tetragonal AlZnCu2Te4 (I-42m), substitutional S impurity at the Te site (STe), 1 in 16 / DFT-PBEsol / density of states within about 0.4 eV of the Fermi level: 0.424 states/eV per atom
tetragonal V5TiSb2 (P-4m2), neutral vanadium vacancy (Vac_V) (site 1 of 2), 32-atom cell / rMS-RPBEl / density of states within about 0.4 eV of the Fermi level: 0.986 states/eV per atom
tetragonal La4Si2Sb (I-42d), substitutional Ga impurity at the Si site (GaSi), 1 in 8 / DFT-PBEsol / density of states within about 0.4 eV of the Fermi level: 0.726 states/eV per atom
tetragonal Pt2NbMg (P4/mmm) / hybrid DFT (HSE06) / density of states within about 0.4 eV of the Fermi level: 0.301 states/eV per atom
tetragonal Pd7YSi2 (I4/mmm) / DFT (r2SCAN) / density of states within about 0.4 eV of the Fermi level: 0.290 states/eV per atom
rhombohedral CuNiSr2 (R3m), neutral Ni vacancy (VNi), 28-atom cell / r²SCAN+rVV10 / density of states within about 0.4 eV of the Fermi level: 0.660 states/eV per atom
Fe4SeS5 (C2) / DFT-PBEsol / density of states within about 0.4 eV of the Fermi level: 0.734 states/eV per atom / energy of mixing from Fe2Se3 and Fe2S3 in the R-3c structure: 8.440 meV/atom
Y5Ir2Ga (Fmmm), Ta substituting for Y (3-fold site), 1 in 20 / vdW-DF / density of states within about 0.4 eV of the Fermi level: 0.948 states/eV per atom
rhombohedral Sn2Ni3Sc2 (R3m) / GAM / density of states within about 0.4 eV of the Fermi level: 0.679 states/eV per atom
tetragonal SnSi4CGe4 (I-4m2), neutral Si antisite on the C site (SiC), 50-atom cell / GFN1-xTB (tight binding) / density of states within about 0.4 eV of the Fermi level: 0.169 states/eV per atom
triclinic Sn3In4Au4Sb (P1), neutral In vacancy (VIn) (next to 4 Au, 3 In and 3 Sn), 36-atom cell / hybrid DFT (HSE06) / density of states within about 0.4 eV of the Fermi level: 0.335 states/eV per atom
orthorhombic VTi2Ge6 (C222), neutral Ti vacancy (Vac_Ti), 36-atom cell / DFT (LDA) / density of states within about 0.4 eV of the Fermi level: 0.472 states/eV per atom
Ag2Zn5Al (I4/mmm), neutral Ag vacancy, 32-atom cell / r²SCAN+SOC / density of states within about 0.4 eV of the Fermi level: 0.279 states/eV per atom
NiAs-type titanium(II) selenide, substitutional Na impurity at the Ti site (NaTi), 1 in 18 / hybrid DFT (HSE06) / density of states within about 0.4 eV of the Fermi level: 0.540 states/eV per atom
Cu (Fm-3m), V substituting for Cu, 1 in 27 / DFT (LDA) / density of states within about 0.4 eV of the Fermi level: 0.435 states/eV per atom / spin polarisation near the Fermi level: 17.62 % / net spin moment of the cell: 2.112 μB / largest spin moment on one atom: 1.584 μB
Y4AuAg3 (P4/mmm), neutral Y-on-Au antisite, 32-atom cell / DFT (r2SCAN) / density of states within about 0.4 eV of the Fermi level: 0.831 states/eV per atom